## Mo2Ru3Co3 (P-6m2), neutral Mo vacancy (site 1 of 2), 24-atom cell, from the pure elements
rMS-RPBEl results
remark: doubtful: it includes the strain energy of another functional's geometry
formation energy: 3.5 eV

## orthorhombic AlHf3P (Cmcm, No. 63)
r2SCAN meta-GGA results
electronic DOS in a window of about ±0.4 eV centered on the Fermi energy: 0.593 states/eV per atom

## rhombohedral chromium diboride (CrB2) (R-3m, No. 166), (11-20) slab, film 5.8 angstroms in thickness
r2SCAN meta-GGA results
magnetization M: 0.2 μ_B/atom

## LaYGeSe (R3m)
r²SCAN+SOC results
electronic DOS in a window of about ±0.4 eV centered on the Fermi energy: 0.259 states/eV per atom

## orthorhombic Ga3AuSc4 (Pmm2, No. 25), neutral V_Sc defect (next to 1 Au and 6 Ga), vs. pure elements, 32 atoms/cell
r2SCAN meta-GGA results
formation energy: 2.8 eV

## Ga2SeS, N_S defect in a sheet, 1-in-8 replacement
HSE06 hybrid DFT results
ionisation energy: 6.4 eV

## Na2LiScCl6 (R3), Cd substituting for Na (site 2 of 2), 1 in 6
PBEsol+SOC results
M_tot per cell: 1.002 μB
largest local magnetic moment (spin contribution): 0.326 μB
largest single-atom μ_orb (magnitude): 0.002 μB

## chalcopyrite AgAlSe2 (I-42d), P substituting for Se, 1 in 16
HSE06 hybrid DFT results
a-axis length: 5.991 Å
cell length c: 10.96 Å
average bond length at the dopant site (4 nearest neighbors): 2.399 Å
volumetric strain based on volume per atom: -0.874 %

## orthorhombic RbCsTe3 (Cmc21, No. 36)
HSE06 hybrid DFT results
calculated min. direct gap: 1.416 eV

## Ni3Sn-type AlLa3
r²SCAN+SOC results
electronic DOS in a window of about ±0.2 eV centered on the Fermi energy: 1.081 states/eV per atom

## Ru2Co5, (0001) film, about 14 Å thick ({111} on the underlying cubic axes), with Ir for the outermost Ru
HISS results
electronic DOS in a window of about ±0.2 eV centered on the Fermi energy: 0.257 states/eV per atom
spin polarization near the Fermi level: -16.67 %
largest local magnetic moment (spin contribution): 2.210 μB

## LiFeSn2O6 (C2/c)
PBEsol+DMFT results
remark: not the ground state
largest paramagnetic-state d-shell local moment at long times: 4.726 μB
max. instantaneous d moment: 4.752 μB

## LaCo2 (P6/mmm), (11-20) surface, 5.8 Å film
HSE06 hybrid DFT results
remark: doubtful: it includes the strain energy of another functional's geometry
surface energy per unit area: 0.9 J/m²

## tetragonal InMnTi2(110) surface (P4/mmm, No. 123), film 8.5 angstroms in thickness
DFT (PBEsol) results
electronic DOS in a window of about ±0.2 eV centered on the Fermi energy: 0.833 states/eV per atom

## orthorhombic Ga5Co6Ge (Cmmm, No. 65)
PET-OMat-S (machine-learned potential) results
minimum optical phonon frequency ω_min at the Γ point (imaginary modes negative): 104.8 cm-1

## FePO4 (P-1), neutral O vacancy (site 3 of 4), 36-atom cell
PBEsol+DMFT results
largest paramagnetic-state d-shell local moment at long times: 4.754 μB
max. instantaneous d moment: 4.777 μB